First-principles data

Au, film with its surfaces parallel to the (311) planes, approximately 9 Å thick, with Pt on the outermost Au sites / DFT (r2SCAN) / calculated Eg 0.0 eV